First-principles data

compound; system; functional; remark; H(298 K) − ΣH(free reactants, 298 K) [kJ/mol]
product complex (PC) for the abstraction VCl4(g) + SiH3(g) → VCl3(g) + SiH3Cl(g); spin triplet; PBE0-D3(BJ)//ωB97X-D3(BJ); not checked against measurements; -231.8
the product complex of the gas-phase ligand exchange Al(C2H5)3 + SiH2Cl2 → Al(C2H5)2Cl + SiH2ClCH2CH3; singlet; r2SCAN-D4//ωB97X-D3(BJ); not checked against measurements; -137.7
the reactant complex of the gas-phase abstraction Al(CH3CH(CH3)O)(CH3)2 + CH3 → Al(CH3CH(CH2)O)(CH3)2 + CH4; doublet; ωB97M-V//ωB97X-D3(BJ); not checked against measurements; -22.8
pre-reaction complex of the gas-phase protolysis IrF6 + (CH3)3CNH2 → Ir((CH3)3CNH)F5 + HF; spin quartet; PW6B95-D3(BJ)//ωB97X-D3(BJ); "not checked against measurements; strong spin-orbit coupling is left out"; -110.1
intermediate minimum on the potential energy surface for the gas-phase ligand exchange AlH(CH3)2 + Al(C2H5)3 → Al(C2H5)(CH3)2 + AlH(C2H5)2; total spin 0, having both the existing and the new bonds; PW6B95-D3(BJ)//ωB97X-D3(BJ); not checked against measurements; -125.0
the reactant complex of the gas-phase protolysis TiCl4 + N2H4 → Ti(NH2NH)Cl3 + HCl; singlet; PBE0-D3(BJ)//ωB97X-D3(BJ); not checked against measurements; -74.3
the product complex of the gas-phase abstraction MoF5 + H → MoF4 + HF; triplet; ωB97M-V//ωB97X-D3(BJ); not checked against measurements; -226.8
product complex (PC) for the ligand exchange Nb(CH3)3Cl2(g) + AlH3(g) → NbH(CH3)2Cl2(g) + AlH2(CH3)(g); S = 0; PBE0-D3(BJ)//ωB97X-D3(BJ); not checked against measurements; -139.2
the reactant complex of the gas-phase abstraction Co(acac)2 + H → Co(CH3C(O)CHC(CH2)O)(acac) + H2; "quintet; acac: acetylacetonate"; r2SCAN-D4//ωB97X-D3(BJ); not checked against measurements; -0.2
the product complex of the gas-phase abstraction TiCl3 + H → TiCl2 + HCl; triplet; ωB97M-V//ωB97X-D3(BJ); not checked against measurements; -57.7
intermediate of the gas-phase reaction SiCl(CH3)3 + Si(NH2)(OSiH3)3 → Si(CH3)3(NH2) + SiCl(OSiH3)3; "singlet, whose only reacting bonds are the old Si-N and the new Si-N; second reactant: a molecular model of an amino group on oxide; surface modeled: silicon oxynitride"; PBE0-D3(BJ)//ωB97X-D3(BJ); not checked against measurements; 10.0
intermediate minimum on the potential energy surface for the gas-phase ligand exchange TiF4 + Al(C2H5)3 → Ti(C2H5)F3 + Al(C2H5)2F; total spin 0, having both the existing and the new bonds; PBE0-D3(BJ)//ωB97X-D3(BJ); not checked against measurements; -67.5
the reactant complex of the gas-phase protolysis InF3 + HCOOH → In(HCOO)F2 + HF; singlet; PW6B95-D3(BJ)//ωB97X-D3(BJ); not checked against measurements; -136.4
intermediate of the gas-phase ligand exchange Cu(P(CH3)3)(acac) + AlH3 → CuH(P(CH3)3) + AlH2(acac); "singlet, with both the old and the new bonds; acac: acetylacetonate"; ωB97M-V//ωB97X-D3(BJ); not checked against measurements; -163.5
an intermediate of the gas-phase ligand exchange Hf(N(CH3)2)4 + BH3 → HfH(N(CH3)2)3 + BH2N(CH3)2; singlet, with both the old and the new bonds; r2SCAN-D4//ωB97X-D3(BJ); not checked against measurements; -215.6
an intermediate of the gas-phase ligand exchange ScCl3 + AlH(CH3)2 → ScHCl2 + Al(CH3)2Cl; singlet, with both the old and the new bonds; ωB97M-V//ωB97X-D3(BJ); not checked against measurements; -154.0
product complex of the gas-phase protolysis Ir(MeCp)(chd) + N2H4 → Ir(NH2NH)(chd) + MeCpH; "singlet; MeCpH: 1-methylcyclopentadiene, chd: 1,3-cyclohexadiene"; ωB97M-V//ωB97X-D3(BJ); not checked against measurements; 87.8
the product complex of the gas-phase ligand exchange GaF3 + AlH3 → GaHF2 + AlH2F; singlet; r2SCAN-D4//ωB97X-D3(BJ); not checked against measurements; -325.0
complex of MoO2F2 with atomic hydrogen that precedes the gas-phase abstraction yielding MoO2F and HF; spin multiplicity 2; PW6B95-D3(BJ)//ωB97X-D3(BJ); not checked against measurements; -0.6
an intermediate of the gas-phase ligand exchange Co(acac)2 + BH3 → CoH(acac) + BH2OC(CH3)(CHC(CH3)(O)); "quartet, with both the old and the new bonds; acac: acetylacetonate"; r2SCAN-D4//ωB97X-D3(BJ); not checked against measurements; -85.6
reactant complex in the gas-phase reaction of NH3 with Si(O)(OSiH3)2 to give Si(OH)(NH2)(OSiH3)2; "singlet; second reactant: a molecular model of a silanone, which is an Si=O; surface modeled: silica"; ωB97M-V//ωB97X-D3(BJ); not checked against measurements; -135.1
intermediate in the gas-phase formation of RhH2Cl(CO)2 from RhCl(CO)2 and H2 via oxidative addition; total spin 0, having both the existing and the new bonds; r2SCAN-D4//ωB97X-D3(BJ); not checked against measurements; -38.0
reactant complex of the gas-phase protolysis Ir(acac)(CO)2 + CH3OH → Ir(CH3O)(CO)2 + Hacac; "singlet; Hacac: acetylacetone (enol), acac: acetylacetonate"; r2SCAN-D4//ωB97X-D3(BJ); not checked against measurements; 16.3
the product complex of the gas-phase ligand exchange AlCl3 + Al(CH3)3 → Al(CH3)Cl2 + Al(CH3)2Cl; singlet; PBE0-D3(BJ)//ωB97X-D3(BJ); not checked against measurements; -170.4